First-principles data

r2SCAN+rVV10 predicts that a vacuum-separated Hf0.5Zr0.5O2 (001) slab containing 2 cation planes and constructed from the tetragonal structure (space group P42/nmc) (3.6 x 3.6 x 5.2 Å reference cell for hkl, interleaved Hf and Zr planes, top and bottom surfaces each with 2 H2O adsorbed per 26 Å² cell) (remark: not checked against measurements; it may have no barrier to the lower form; sensitive to the arrangement of H; only metastable) has a mean cation–O bond length for 4-coordinate O on the higher-vacuum-level side of 2.21 Å, an average Bader charge of 4-fold cation-coordinated oxygen at the higher-vacuum-level surface of -1.32 e, an average bond length of OH bonded to 2 cations on the surface with the higher vacuum level of 2.21 Å and an average partial charge (Bader) on OH attached to 2 cations on the face where the vacuum level is higher of -0.68 e.